DFT results

- orthorhombic ordered CsGa₀.₅Al₀.₅H₂ in Pmma: G0W0 with the Wannier-Mott model (from r2SCAN) (remark: with the binding by the Wannier-Mott model) theoretical G0W0+BSE optical gap 1.71 eV
- cubic Fr₂GeH₆ in Fm-3m: G0W0 with the Bethe-Salpeter equation (from r2SCAN) (remark: estimated for the indirect exciton, with the direct one at 3.26 eV) theoretical G0W0+BSE optical gap 2.93 eV
- tetragonal potassium hexachlorotantalate(V) in I-4: G0W0 with the Bethe-Salpeter equation (from r2SCAN) theoretical G0W0+BSE optical gap 3.42 eV, lowest direct exciton energy (G0W0+BSE) 3.44 eV, theoretical Eb of the optical-gap exciton 1.88 eV
- tetragonal Br₇Ca₂Rb₃ in I4/mmm: G0W0 with the Bethe-Salpeter equation (from r2SCAN) (remark: estimated for the indirect exciton, with the direct one at 6.42 eV) theoretical G0W0+BSE optical gap 6.18 eV
- rhombohedral Cl₄Mg₂Na₃P in R-3m: G0W0 with the Bethe-Salpeter equation (from r2SCAN) (remark: estimated for the indirect exciton, with the direct one at 4.06 eV) theoretical G0W0+BSE optical gap 3.77 eV
- rhombohedral O₂RbSc in R-3m: G0W0 with the Bethe-Salpeter equation (from r2SCAN) (remark: estimated for the indirect exciton, with the direct one at 5.56 eV) theoretical G0W0+BSE optical gap 5.15 eV
- rhombohedral potassium cadmium trichloride in R-3: G0W0 with the Bethe-Salpeter equation (from r2SCAN) theoretical G0W0+BSE optical gap 5.62 eV, lowest direct exciton energy (G0W0+BSE) 5.68 eV, theoretical Eb of the optical-gap exciton 1.03 eV
- antifluorite Rb2S in Fm-3m: G0W0 with the Bethe-Salpeter equation (from r2SCAN) (remark: estimated for the indirect exciton, with the direct one at 3.61 eV) theoretical G0W0+BSE optical gap 3.24 eV
- cubic sodium tetrathiotantalate in P-43m: G0W0 with the Bethe-Salpeter equation (from r2SCAN) (remark: estimated for the indirect exciton, with the direct one at 3.40 eV) theoretical G0W0+BSE optical gap 3.29 eV
- tetragonal Be₂CaN₂ in I4/mcm: G0W0 with the Bethe-Salpeter equation (from r2SCAN) theoretical G0W0+BSE optical gap 3.13 eV, lowest direct exciton energy (G0W0+BSE) 3.15 eV, theoretical Eb of the optical-gap exciton 0.29 eV
- monoclinic Br₄Cl₂Mg₃ in C2/m: G0W0 with the Bethe-Salpeter equation (from r2SCAN) theoretical G0W0+BSE optical gap 7.05 eV, lowest direct exciton energy (G0W0+BSE) 7.05 eV, theoretical Eb of the optical-gap exciton 0.48 eV
- tetragonal Br₄Cs₂H₂Si in P4/mmm: G0W0 with the Bethe-Salpeter equation (from r2SCAN) (remark: estimated for the indirect exciton, with the direct one at 5.06 eV) theoretical G0W0+BSE optical gap 4.84 eV
- Li2CaGeO4 in I-42m: G0W0 with the Bethe-Salpeter equation (from r2SCAN) theoretical G0W0+BSE optical gap 6.70 eV, lowest direct exciton energy (G0W0+BSE) 6.75 eV, theoretical Eb of the optical-gap exciton 0.63 eV
- rhombohedral AcCsO₂ in R-3m: G0W0 with the Bethe-Salpeter equation (from r2SCAN) theoretical G0W0+BSE optical gap 4.02 eV, lowest direct exciton energy (G0W0+BSE) 4.02 eV, theoretical Eb of the optical-gap exciton 0.38 eV
- Ba2AcTaO6 in C2/m: G0W0 with the Bethe-Salpeter equation (from r2SCAN) (remark: estimated for the indirect exciton, with the direct one at 5.10 eV) theoretical G0W0+BSE optical gap 4.84 eV
- tetragonal BaLi₂S₄Sn in I-42m: G0W0 with the Bethe-Salpeter equation (from r2SCAN) theoretical G0W0+BSE optical gap 3.98 eV, lowest direct exciton energy (G0W0+BSE) 3.98 eV, theoretical Eb of the optical-gap exciton 0.35 eV; vs experiment: band gap 3.07 eV (tetragonal)
- monoclinic niobium oxyphosphate in C2: G0W0 with the Bethe-Salpeter equation (from r2SCAN) (remark: estimated for the indirect exciton, with the direct one at 4.55 eV) theoretical G0W0+BSE optical gap 4.31 eV
- triclinic zinc metaphosphate in P1: G0W0 with the Bethe-Salpeter equation (from r2SCAN) theoretical G0W0+BSE optical gap 7.45 eV, lowest direct exciton energy (G0W0+BSE) 7.45 eV, theoretical Eb of the optical-gap exciton 1.38 eV
- orthorhombic AlCl₄Rb in Pnma: G0W0 with the Bethe-Salpeter equation (from r2SCAN) theoretical G0W0+BSE optical gap 7.72 eV, lowest direct exciton energy (G0W0+BSE) 7.72 eV, theoretical Eb of the optical-gap exciton 1.13 eV
- trigonal potassium aluminum sulfate in P-3m1: G0W0 with the Bethe-Salpeter equation (from r2SCAN) theoretical G0W0+BSE optical gap 8.55 eV, lowest direct exciton energy (G0W0+BSE) 8.58 eV, theoretical Eb of the optical-gap exciton 1.19 eV
- trigonal Bi₂S₃Se₂Sn₂ in P-3m1: G0W0 with the Wannier-Mott model (from r2SCAN) (remark: with the binding by the Wannier-Mott model) theoretical G0W0+BSE optical gap 0.62 eV
- tetragonal tristrontium silicate in P4/ncc: G0W0 with the Bethe-Salpeter equation (from r2SCAN) theoretical G0W0+BSE optical gap 6.02 eV, lowest direct exciton energy (G0W0+BSE) 6.04 eV, theoretical Eb of the optical-gap exciton 0.48 eV
- PbFCl-type yttrium oxychloride: G0W0 with the Bethe-Salpeter equation (from r2SCAN) theoretical G0W0+BSE optical gap 6.75 eV, lowest direct exciton energy (G0W0+BSE) 6.78 eV, theoretical Eb of the optical-gap exciton 0.54 eV
- monoclinic MgNa₂O₈P₂Sr in P2₁/c: G0W0 with the Bethe-Salpeter equation (from r2SCAN) theoretical G0W0+BSE optical gap 7.93 eV, lowest direct exciton energy (G0W0+BSE) 7.93 eV, theoretical Eb of the optical-gap exciton 0.86 eV